Calculated properties

Within r²SCAN, a F atom occupying a C lattice site in 3C-silicon carbide (net spin 1 μB at charge +2 and 0 μB at charge +1) (remark: such energies were too low in their lab check) is found to have a vertical emission energy if radiative (electron capture at charge +2) of 0.51 eV and a vertical photoionization energy (hole release from charge +2) of 1.22 eV. Within DD-r2SCAN, a pair made of an O vacancy defect and a N atom occupying an O lattice site in baddeleyite-type hafnium oxide (on the O site with 3 Hf neighbours at a mean 2.08 Å and the O site with 3 Hf neighbours at a mean 2.08 Å, net spin 0 μB at charge +3 and 1 μB at charge +2, in a metastable form at charge +3) (remark: a lower electronic state was found; one charge is never the lowest (negative U); such values missed their lab check) is found to have a vertical emission energy if radiative (electron capture at charge +3) of 1.13 eV. A pair made of a N vacancy defect and a Ca atom occupying an Al lattice site in wurtzite aluminum nitride (net spin 0 μB at charge +2 and 1 μB at charge +1) was studied in HISS (remark: such values missed their lab check), where its vertical emission energy if radiative (electron capture at charge +2) equals 3.41 eV, its vertical photoionization energy (electron release from charge +1) equals 5.91 eV, its vertical emission energy if radiative (hole capture at charge +1) equals 0.70 eV and its vertical photoionization energy (hole release from charge +2) equals 3.21 eV.